DFT results

Ag5Au2In5(SO4)12 (P2/m); HSE06; calculated band gap with spin-orbit coupling: 1.90 eV; density: 4.06 g/cm³; energy above competing phases: 25 meV/atom
Ni4ZnAl2Ge (No. 139); r2SCAN; energy of formation: -0.43 eV per atom
MgIn2SnAs4 (I-4); HSE06; calculated band gap: 0.78 eV
CrSb2O6 (No. 15); r2SCAN+U; largest atomic moment: 2.43 μB; magnetisation: 0.00 T; lead of parallel spins over the best other order: -8 meV per magnetic atom
Ir6In2SnB3 (No. 189), no spin; r2SCAN; energy of formation: -0.28 eV per atom
Nb4O9(O2) (No. 1); r2SCAN; volume: 11.7 Å³ per atom
KSc12Mg12B42 (No. 189); r2SCAN+rVV10; density: 2.78 g/cm³; energy above competing phases: 30 meV/atom; cohesive energy: 5.59 eV/atom; states at Fermi level: 0.19 per eV per atom
orthorhombic LISe; HSE06; calculated band gap: 2.66 eV [experimental value: band gap = 2.86 eV (orthorhombic, direct)]
Na3W7N12 (No. 162); r2SCAN; calculated band gap: 0.00 eV
CsGd2Ru8Si4As4 (P4/mmm); r2SCAN (remark: the magnetic order is undecided); largest atomic moment: 7.06 μB; magnetisation: 0.00 T; size of the spin polarisation at Fermi level: 0.00 %; lead of parallel spins over the best other order: -2 meV per magnetic atom
Ho8Mg5Ni6 (No. 127); r2SCAN; density: 7.12 g/cm³; energy above competing phases: 57 meV/atom; states at Fermi level: 0.69 per eV per atom
Y5GaTe4 (No. 2); r2SCAN+rVV10; density: 5.97 g/cm³; energy above competing phases: -6 meV/atom; cohesive energy: 4.95 eV/atom; states at Fermi level: 0.37 per eV per atom
MoFe42Si13As2 (No. 107); r2SCAN; volume: 11.6 Å³ per atom
ZrRe24Ga4 (No. 217); r2SCAN; bulk modulus: 321 GPa
ErPdSb (No. 216); r2SCAN; shear modulus: 50 GPa; Young's modulus: 129 GPa [experimental value: Young's modulus = 123 GPa (half-Heusler, polycrystal, spark plasma sintered, PEM)]
SrLu2Se4 (No. 62); r2SCAN+rVV10; density: 6.80 g/cm³; energy above competing phases: -36 meV/atom; cohesive energy: 5.35 eV/atom [experimental value: density = 6.74 g/cm³ (CaFe2O4 type, X-ray density)]